Computed values

PBE+D3(BJ) gives rhombohedral InBNP (R3m) an E_form of -0.22 eV/atom.